First-principles data

initially bare AlN(10-10) with 1.1 N per nm² removed and 3 F put in place of each, in-plane supercell area: 0.93 nm2 by r²SCAN+rVV10 (remark: from a provisional projection) → mean F-Al ICOHP for added fluorine bonded to 1 Al -7.70 eV, ICOBI_avg (F–Al) for added F with 1 F–Al bonds 0.64
OH-covered am-Al2O3 in a rearranged geometry, with 1.8 × 10¹⁴ OH/cm² replaced by F, in-plane supercell area: 1.11 nm2 by r²SCAN+rVV10 (remark: from a provisional projection; one patch of a glass that a learned potential made) → mean F-Al ICOHP for added fluorine bonded to 1 Al -7.33 eV, ICOBI_avg (F–Al) for added F with 1 F–Al bonds 0.58